compound; symmetry; functional; shear sound speed (polycrystalline) [km s⁻¹]; elastic Debye temperature θ_D [K]
Co6BSnPb; P42/mmc; SevenNet-l3i5 (machine-learned potential); 2.124; 308.0